Simulation summary

Formula; Space group; System; experiment; Functional; Result
Ta2MoS8; Cmmm; -; -; PBE; "calculated density 4.213 g cm⁻³; mean NN distance 2.342 Å; lattice parameter along the a axis 4.708 Å; b-axis lattice constant 25.25 Å; cell parameter along the c axis 4.738 Å; average distance from the S site to the atoms in its nearest-neighbour shell 2.405 Å"
Au2Ga2SSe3; P3m1; -; -; PBE+D3(BJ); "calculated density 7.153 g cm⁻³; mean NN distance 2.546 Å; lattice parameter along the a axis 4.424 Å; cell parameter along the c axis 10.99 Å"
MgLu2S4; Fd-3m; +3.6% biaxial strain in the (001) plane; -; PBEsol; "calculated density 5.126 g cm⁻³; mean NN distance 2.540 Å; min. Mg–1NN distance 2.499 Å; longest Mg bond length in the first coordination shell 2.499 Å; (001) out-of-plane strain -5.275 %"
K2PtH6; Fm-3m; -; -; PBEsol; "calculated density 3.583 g cm⁻³; mean NN distance 1.915 Å; lattice parameter along the a axis 8.030 Å; mean distance between the potassium site and the 12 closest atoms 2.862 Å"
cubic C4Sn3Zr; P-43m; +1.5% [001] uniaxial strain; -; PBEsol; "calculated density 6.375 g cm⁻³; mean NN distance 2.185 Å; min. C–1NN distance 2.181 Å; longest C bond length in the first coordination shell 2.194 Å; average transverse strain -0.532 %"
tetragonal Hf2LaNaO6; I-42m; -; -; r²SCAN; "calculated density 7.753 g cm⁻³; mean NN distance 2.159 Å; lattice parameter along the a axis 5.654 Å; cell parameter along the c axis 8.240 Å; mean distance between the hafnium site and the 6 closest atoms 2.064 Å"
rhombohedral AgBiO2; R-3m; -; -; r²SCAN; "calculated density 7.870 g cm⁻³; mean NN distance 2.141 Å; lattice parameter along the a axis 3.654 Å; cell parameter along the c axis 19.10 Å; mean distance between the bismuth site and the 6 closest atoms 2.391 Å"
orthorhombic CuInSn2; Pmma; -; -; PBEsol; "calculated density 7.409 g cm⁻³; mean NN distance 2.702 Å; lattice parameter along the a axis 5.699 Å; b-axis lattice constant 4.202 Å; cell parameter along the c axis 7.782 Å; mean distance between the indium site and the 8 closest atoms 3.044 Å"
monoclinic As4SSb2Te8; C2/m; -; -; r²SCAN+rVV10; "calculated density 6.106 g cm⁻³; mean NN distance 2.845 Å; lattice parameter along the a axis 20.07 Å; b-axis lattice constant 4.073 Å; cell parameter along the c axis 13.80 Å; angle between the a and c axes of the conventional cell 129.7 °"
α-AlC2Ti3; -; -; density 4.24 g/cm³ (ceramic), a = 3.075, c = 18.578 Å; PBEsol; "calculated density 4.326 g cm⁻³; mean NN distance 2.218 Å; lattice parameter along the a axis 3.053 Å; cell parameter along the c axis 18.50 Å; average distance from the Ti site to the atoms in its nearest-neighbour shell 2.121 Å"
orthorhombic ordered Hf0.5Ti0.5GeO4; C222; -; -; PBEsol; "calculated density 5.931 g cm⁻³; mean NN distance 1.917 Å; lattice parameter along the a axis 5.308 Å; b-axis lattice constant 9.921 Å; cell parameter along the c axis 5.313 Å; mean distance between the germanium site and the 6 closest atoms 1.912 Å"
monoclinic AlBr4Cu; C2/m; -; -; PBE+D3(BJ); "calculated density 4.648 g cm⁻³; mean NN distance 2.522 Å; lattice parameter along the a axis 12.45 Å; b-axis lattice constant 3.686 Å; cell parameter along the c axis 6.494 Å; angle between the a and c axes of the conventional cell 100.3 °"